Crystal, Symmetry, Case, Theory, Remark, Result
(110)-oriented cubic Cu2MgY surface, "Fm-3m, #225", thickness t = 7.0 Å, HSE06, doubtful, N(E) within ~0.2 eV of EF 0.492 states/eV per atom
BaTiH4, R-3m, "(11-20) surface, 5.2 Å film", HSE12s, doubtful, computed direct band gap 0.250 eV
rhombohedral Cs4CuRbSb2, "R-3m, #166", -, SevenNet-0 (machine-learned potential), -, formation energy -0.32 eV per atom
ScNiGa4, P21/m, "Cd substituting for Ga (2-fold site), 1 in 16", r2SCAN+rVV10+SOC, doubtful: it includes the strain energy of another functional's geometry, ΔE_sub 0.63 eV
tetragonal AuInNi2, "P4/mmm, #123", "neutral Ni vacancy (V_Ni), 32-atom simulation cell", rMS-RPBEl, "doubtful: the average over energy may be far from the value at the Fermi level itself, and can even change the other way", N(E) within ~0.4 eV of EF 0.609 states/eV per atom
(100)-oriented tetragonal MnPt2Zr surface, "I-4m2, #119", thickness t = 7.8 Å, HSE06, -, vacuum work function 4.22 eV
tetragonal Al3As4In2Sb, "I-4m2, #119", "neutral Al on the As site (Al_As) (site 1 of 2), 30-atom cell, μi = μi(pure element)", r2SCAN+D3(BJ)-ATM, doubtful: it includes the strain energy of another functional's geometry, E_f 3.28 eV
monoclinic Mo4NbSSe9, "Cm, #8", "2D form, 1L", rVV10, doubtful, vacuum work function 5.54 eV
Ca2MgWO6, P21/c, "(010) surface, 5.6 Å film", HSE06, -, CBM depth below vacuum 1.53 eV
orthorhombic MoSi4TaTi2, "Pmm2, #25", "neutral Mo vacancy (V_Mo), 32-atom cell, μi = μi(pure element)", WC, doubtful: it includes the strain energy of another functional's geometry, E_f 2.18 eV
rhombohedral C3SiTi8, "R-3m, #166", "Zr-on-Ti substitution (Zr_Ti) (3-fold site), sublattice concentration 1/16", HSE06, -, ΔE_sub -0.46 eV
tetragonal AuCa2Ga4Pd3, "P-4m2, #115", "neutral Pd on the Ga site (Pd_Ga) (site 3 of 3), 30-atom cell, μi = μi(pure element)", SevenNet-0 (machine-learned potential), -, E_f 0.75 eV
monoclinic As3Sb5Sc10Se2, "Pm, #6", -, r2SCAN, -, formation energy -1.41 eV per atom
Zn2NI, Pnma, "(001) surface, 11.8 Å film", HSE06, -, computed band gap 2.85 eV
trigonal AlCaF6In, "P312, #149", "neutral H interstitial defect (H_i), 27-atom simulation cell", DD-PBE0, doubtful, computed largest energy gap near the Fermi level 4.362 eV
Cd4SnS4Se, R3m, "(11-20) surface, 3.9 Å film", PBEsol, -, CBM depth below vacuum 3.74 eV